Calculated properties

Cr2O3, (010) film, about 8 Å thick
functional: HSE
remark: not the ground state
largest spin moment on one atom: 2.903 μB

TiWHf2O8 in Imm2, (010) surface, 10.1 Å film
functional: HSE
largest spin moment on one atom: 0.433 μB